AgCuIn (P3m1) was studied in PBE, where its average volume per atom equals 17.6 Å³ per atom.